Simulation summary

Formula  Theory  Remark  Distance to the nearest Ti atom (at the easiest hop's saddle) [Å]  Height above the clean surface's outermost atom (at the easiest hop's saddle) [Å]  Magnitude of its Hirshfeld spin moment (at the easiest hop's saddle) [μB]
Ti adatom on Ti(0001), 3% biaxial compression  PBEsol  the clean slab's structure differs between functionals  2.23  1.49  1.06